At the PET-OMat-S (machine-learned potential) level, chalcopyrite AgGaS$_2$ [I$\bar{4}$2d, tetragonal] (+3% isotropic strain within the (110) plane) shows an energy relative to the unstrained cell of 12.36 meV/atom and a mean in-plane stress, positive in tension of 2.897 GPa. According to SevenNet-l3i5 (machine-learned potential), ScTlSnBr6 [P312] (-0.75% uniaxial strain along [1-100]) has an energy relative to the unstrained cell of 0.054 meV/atom and a uniaxial stress, positive in tension of -0.058 GPa. According to MACE-MPA-0 (machine-learned potential), ZrTi2Ni3Si3 [P3m1] (-1.5% biaxial strain in the (0001) plane) has an energy relative to the unstrained cell of 5.719 meV/atom and a mean in-plane stress, positive in tension of -4.093 GPa. According to rVV10, In$_4$TeSe$_2$S [Cm, monoclinic] (-4.5% isotropic strain within the (100) plane) has an energy relative to the unstrained cell of 29.36 meV/atom and a mean in-plane stress, positive in tension of -3.575 GPa. At the r²SCAN+D3(BJ) level, YAl3O6 [R3] (+2.25% uniaxial strain along [0001]) shows an energy relative to the unstrained cell of 4.486 meV/atom and a uniaxial stress, positive in tension of 6.674 GPa. At the PET-MAD-S 1.6 (machine-learned potential) level, ZnAlPS [R3m, rhombohedral] (+2% biaxial strain in (10$\bar{1}$0), no Poisson relaxation) shows an energy relative to the unstrained cell of 9.198 meV/atom and a mean in-plane stress, positive in tension of 3.479 GPa. According to GGA-PBEsol, wolframite-type GaTaO$_4$ (uniaxially strained by -1% along [100]) has an energy relative to the unstrained cell of 0.629 meV/atom and a uniaxial stress, positive in tension of -1.862 GPa. At the r²SCAN level, Ag$_2$GaBO$_4$ [I$\bar{4}$, tetragonal] (+1.5% biaxial strain in (001), no Poisson relaxation) shows an energy relative to the unstrained cell of 5.194 meV/atom and a mean in-plane stress, positive in tension of 4.756 GPa.